Computed values

| compound | symmetry | case | functional | P-wave modulus M at small strain [GPa] |
|---|---|---|---|---|
| cubic silicon carbide | F-43m, cubic | uniaxial deformation normal to the (100) planes, Poisson effect suppressed | r²SCAN | 415 |